{"formula": "Ru (0001), bare", "case": "benzotriazole adsorbed, in-plane cell area 1.01 nm²", "xc": "r²SCAN+rVV10", "change in the cell's dipole moment on adsorption (positive if its positive end points outward) [e Å]": 0.65, "change in work function on adsorption [eV]": -1.21, "zero-point correction to the adsorption energy [eV]": -0.11, "harmonic entropy of adsorption (250 °C, 1 bar) [J/(mol K)]": -216}
{"formula": "a-Al₂O₃ (7.2 OH/nm²)", "case": "H2 adsorbed on a full inhibitor layer of bis(dimethylamino)dimethylsilane (bound by SiMe2(NMe2)2 + H* → SiC4H12N* + C2H7N; 1.8 per nm²), in-plane cell area 1.11 nm²", "xc": "r²SCAN+rVV10", "remark": "one patch of a glass that a learned potential made; the slab has a lower form", "change in the cell's dipole moment on adsorption (positive if its positive end points outward) [e Å]": 0.00, "zero-point correction to the adsorption energy [eV]": 0.10, "harmonic entropy of adsorption (250 °C, 1 bar) [J/(mol K)]": -99}
{"formula": "bare noncrystalline HfO₂", "case": "(dimethylamino)trimethylsilane adsorbed, in-plane cell area 1.19 nm²", "xc": "r²SCAN+rVV10", "remark": "one patch of a glass that a learned potential made", "change in the cell's dipole moment on adsorption (positive if its positive end points outward) [e Å]": 0.54, "zero-point correction to the adsorption energy [eV]": 0.09, "harmonic entropy of adsorption (250 °C, 1 bar) [J/(mol K)]": -209}
{"formula": "a-TiO₂ (4.1 OH/nm²)", "case": "H2O adsorbed on a full inhibitor layer of bis(dimethylamino)dimethylsilane (bound by SiMe2(NMe2)2 + H* → SiC4H12N* + C2H7N; 2.0 per nm²), in-plane cell area 1.46 nm²", "xc": "r²SCAN+rVV10", "remark": "one patch of a glass that a learned potential made", "change in the cell's dipole moment on adsorption (positive if its positive end points outward) [e Å]": 0.03, "zero-point correction to the adsorption energy [eV]": 0.12, "harmonic entropy of adsorption (250 °C, 1 bar) [J/(mol K)]": -157}
{"formula": "bare Cu(111)", "case": "benzotriazole adsorbed, 0.88 nm² cell", "xc": "r²SCAN+rVV10", "change in the cell's dipole moment on adsorption (positive if its positive end points outward) [e Å]": 0.80, "change in work function on adsorption [eV]": -1.63, "zero-point correction to the adsorption energy [eV]": 0.02, "harmonic entropy of adsorption (250 °C, 1 bar) [J/(mol K)]": -178}
{"formula": "Mo (110), bare", "case": "1,2,4-triazole adsorbed, in-plane cell area 1.12 nm²", "xc": "r²SCAN+rVV10", "change in the cell's dipole moment on adsorption (positive if its positive end points outward) [e Å]": 0.36, "change in work function on adsorption [eV]": -0.61, "zero-point correction to the adsorption energy [eV]": -0.05, "harmonic entropy of adsorption (250 °C, 1 bar) [J/(mol K)]": -197}
{"formula": "TiN(111) covered by a complete O layer continuing the N sublattice, with H on one third of the O atoms", "case": "aniline adsorbed, in-plane cell area 0.93 nm²", "xc": "r²SCAN+rVV10", "change in the cell's dipole moment on adsorption (positive if its positive end points outward) [e Å]": 0.32, "change in work function on adsorption [eV]": -0.62, "zero-point correction to the adsorption energy [eV]": 0.04, "harmonic entropy of adsorption (250 °C, 1 bar) [J/(mol K)]": -174}
{"formula": "NH₂/NH-terminated amorphous Si₃N₄ (4.3 NH₂/nm², 4.3 NH/nm²)", "case": "H2 adsorbed on a full inhibitor layer of butanoic acid (bound by nPrCOOH + NH2* → C4H7O2* + NH3; 4.3 per nm²), in-plane cell area 1.16 nm²", "xc": "r²SCAN+rVV10", "remark": "one patch of a glass that a learned potential made; the slab has a lower form", "change in the cell's dipole moment on adsorption (positive if its positive end points outward) [e Å]": 0.05, "zero-point correction to the adsorption energy [eV]": 0.05, "harmonic entropy of adsorption (250 °C, 1 bar) [J/(mol K)]": -71}
{"formula": "H-terminated Si(100)-(2×1), one H per surface dimer atom", "case": "aniline adsorbed, in-plane cell area 1.18 nm²", "xc": "r²SCAN+rVV10", "change in the cell's dipole moment on adsorption (positive if its positive end points outward) [e Å]": 0.04, "zero-point correction to the adsorption energy [eV]": 0.02, "harmonic entropy of adsorption (250 °C, 1 bar) [J/(mol K)]": -153}
{"formula": "α-cristobalite SiO₂(101) surface with 4.9 Si-H groups per nm²", "case": "tricarbonyl(trimethylenemethane)ruthenium adsorbed, in-plane cell area 1.63 nm²", "xc": "r²SCAN+rVV10", "change in the cell's dipole moment on adsorption (positive if its positive end points outward) [e Å]": 0.12, "zero-point correction to the adsorption energy [eV]": 0.01, "harmonic entropy of adsorption (250 °C, 1 bar) [J/(mol K)]": -171}
{"formula": "W (110), bare", "case": "H2O adsorbed on a full inhibitor layer of hexamethyldisilazane (bound by SiMe3(NHSiMe3) → Si2C6H18N* + ½ H2; 2.0 per nm²), in-plane cell area 1.48 nm²", "xc": "r²SCAN+rVV10", "remark": "includes a rearrangement of the surface; some of the layer's molecules broke further as it was packed", "change in the cell's dipole moment on adsorption (positive if its positive end points outward) [e Å]": -0.03, "change in work function on adsorption [eV]": 0.04, "zero-point correction to the adsorption energy [eV]": 0.10, "harmonic entropy of adsorption (250 °C, 1 bar) [J/(mol K)]": -159}